First-principles data

r2SCAN+rVV10 gives polar o-HfO2 with 12.5% of the cations replaced by Ti (biaxially strained (-2%) (001) film, single Hf28Ti4O64 SQS, coherent polarization reversal by exchange of the polar and nonpolar spacer layers) (remark: this method missed its lab check; real films switch at far lower fields) an ideal coercive field from the steepest point of the switching energy profile, forward of 19.9 MV/cm and an Ec,int from the path's maximum slope, backward direction of 19.5 MV/cm.
r2SCAN gives polar o-Hf0.25Zr0.75O2 with 3.12% of the cations replaced by Ti (zero stress, single Zr24Hf7TiO64 SQS cell, homogeneous polarization switching with polar and spacer layers interchanged) (remark: the same calculation in r2SCAN+rVV10 missed its lab check; another path to the same state is lower; real films switch at far lower fields) an ideal coercive field from the steepest point of the switching energy profile, forward of 12.2 MV/cm and an Ec,int from the path's maximum slope, backward direction of 12.3 MV/cm.
LDA predicts that ZrO2:(Y,W) in the polar Pca2₁ phase, on 6.25% and 3.12% of cation sites respectively (zero external stress, single Zr29Y2WO64 SQS cell, concerted ferroelectric switching by O migration across the cation layers via Pbcm) (remark: the same calculation in r2SCAN+rVV10 missed its lab check; real films switch at far lower fields) has an ideal coercive field from the steepest point of the switching energy profile, forward of 14.7 MV/cm and an Ec,int from the path's maximum slope, backward direction of 14.7 MV/cm.
PBEsol gives wurtzite ZnO:Li (8.33% of cation sites) with compensating O vacancies (4.17% of O sites) (0 GPa, one Zn44Li4O46 quasirandom supercell, spatially uniform +P to −P switching through P6_3/mmc) (remark: the same calculation in r2SCAN+rVV10 missed its lab check; real films switch at far lower fields) an ideal coercive field from the steepest point of the switching energy profile, forward of 17.3 MV/cm and an Ec,int from the path's maximum slope, backward direction of 16.7 MV/cm.
r2SCAN+rVV10 gives ZrO2:(Mg,Nb) in the polar Pca2₁ phase, on 6.25% and 12.5% of cation sites respectively (zero stress, single Zr26Nb4Mg2O64 SQS cell, homogeneous polarization switching with polar and spacer layers interchanged) (remark: this method missed its lab check; another path to the same state is lower; real films switch at far lower fields) an ideal coercive field from the steepest point of the switching energy profile, forward of 15.0 MV/cm and an Ec,int from the path's maximum slope, backward direction of 8.8 MV/cm.
LDA gives HfO2:Gd (Pca2₁, 6.25% cation-site substitution, 1.56% of O sites vacant for charge balance) (biaxially strained (0%) (001) film, single Hf30Gd2O63 SQS, coherent polarization reversal by exchange of the polar and nonpolar spacer layers) (remark: the same calculation in r2SCAN+rVV10 missed its lab check; real films switch at far lower fields) an ideal coercive field from the steepest point of the switching energy profile, forward of 18.1 MV/cm and an Ec,int from the path's maximum slope, backward direction of 15.8 MV/cm.
r2SCAN+rVV10 gives polar o-Hf0.5Zr0.5O2 with 12.5% of the cations replaced by Ti (biaxially strained (+2%) (001) film, single Hf14Zr14Ti4O64 SQS, coherent polarization reversal by exchange of the polar and nonpolar spacer layers) (remark: this method missed its lab check; the path passes a structure below both polar states; real films switch at far lower fields) an ideal coercive field from the steepest point of the switching energy profile, forward of 28.4 MV/cm and an Ec,int from the path's maximum slope, backward direction of 21.6 MV/cm.
LDA predicts that polar o-ZrO2 with 6.25% of the cations replaced by Ce (Zr30Ce2O64 SQS (one configuration), (001) film strained biaxially by +3%, collective polarization reversal, anions crossing the cation planes, Pbcm-mediated) (remark: the same calculation in r2SCAN+rVV10 missed its lab check; real films switch at far lower fields) has an ideal coercive field from the steepest point of the switching energy profile, forward of 12.5 MV/cm and an Ec,int from the path's maximum slope, backward direction of 12.4 MV/cm.
PBEsol gives wurtzite GaN co-doped with Sr (4.17% of cation sites) and Hf (4.17% of cation sites) (0 GPa, one Ga44Sr2Hf2N48 quasirandom supercell, spatially uniform +P to −P switching through P6_3/mmc) (remark: the same calculation in r2SCAN+rVV10 missed its lab check; real films switch at far lower fields) an ideal coercive field from the steepest point of the switching energy profile, forward of 35.3 MV/cm and an Ec,int from the path's maximum slope, backward direction of 34.3 MV/cm.
LDA gives wurtzite GaN co-doped with Zn (16.7% of cation sites) and Hf (16.7% of cation sites) ((0001) epitaxial film, biaxial strain of -2%, alloy modelled by one Ga32Zn8Hf8N48 SQS, spatially uniform P reversal passing through hexagonal BN-like layers) (remark: the same calculation in r2SCAN+rVV10 missed its lab check; real films switch at far lower fields) an ideal coercive field from the steepest point of the switching energy profile, forward of 39.3 MV/cm and an Ec,int from the path's maximum slope, backward direction of 38.8 MV/cm.
r2SCAN+rVV10 gives HfO2:Be (Pca2₁, 3.12% cation-site substitution, 1.56% of O sites vacant for charge balance) (biaxially strained (-2%) (001) film, single Hf31BeO63 SQS, coherent polarization reversal by exchange of the polar and nonpolar spacer layers) (remark: this method missed its lab check; real films switch at far lower fields) an ideal coercive field from the steepest point of the switching energy profile, forward of 15.2 MV/cm and an Ec,int from the path's maximum slope, backward direction of 16.3 MV/cm.
r2SCAN predicts that HfO2:Sc (Pca2₁, 6.25% cation-site substitution, 1.56% of O sites vacant for charge balance) (biaxially strained (+1%) (001) film, single Hf30Sc2O63 SQS, coherent polarization reversal by exchange of the polar and nonpolar spacer layers) (remark: the same calculation in r2SCAN+rVV10 missed its lab check; real films switch at far lower fields) has an ideal coercive field from the steepest point of the switching energy profile, forward of 27.2 MV/cm and an Ec,int from the path's maximum slope, backward direction of 27.2 MV/cm.
PBEsol predicts that polar orthorhombic (Pca21) ZrO2 (film orientation (101), biaxial strain +3%, switching mode uniform, path via Pbcm with O through the cation planes) (remark: the same calculation in r2SCAN+rVV10 missed its lab check; real films switch at far lower fields) has an ideal coercive field from the steepest point of the switching energy profile, forward of 16.8 MV/cm and an Ec,int from the path's maximum slope, backward direction of 16.8 MV/cm.
r2SCAN+rVV10 gives ZrO2:(Ca,Mo) in the polar Pca2₁ phase, on 6.25% and 6.25% of cation sites respectively (zero stress, single Zr28Ca2Mo2O64 SQS, homogeneous polarization switching via the tetragonal phase) (remark: this method missed its lab check; probably an upper bound; real films switch at far lower fields) an ideal coercive field from the steepest point of the switching energy profile, forward of 8.7 MV/cm and an Ec,int from the path's maximum slope, backward direction of 9.7 MV/cm.
r2SCAN+rVV10 predicts that polar orthorhombic (Pca21) Hf0.5Zr0.5O2 with Sc on 3.12% of the cation sites and F on 1.56% of the anion sites (stress-free, one quasi-random Zr16Hf15ScO63F cell, uniform polarization reversal through the tetragonal structure) (remark: this method missed its lab check; real films switch at far lower fields) has an ideal coercive field from the steepest point of the switching energy profile, forward of 15.0 MV/cm and an Ec,int from the path's maximum slope, backward direction of 14.4 MV/cm.
PBEsol gives cation-deficient wurtzite Zn0.67Mg0.33O with 2.08% of cation sites vacant to compensate Si on 2.08% of cation sites (0 GPa, one Zn30Mg16SiO48 quasirandom supercell, spatially uniform +P to −P switching through P6_3/mmc) (remark: the same calculation in r2SCAN+rVV10 missed its lab check; real films switch at far lower fields) an ideal coercive field from the steepest point of the switching energy profile, forward of 11.7 MV/cm and an Ec,int from the path's maximum slope, backward direction of 10.7 MV/cm.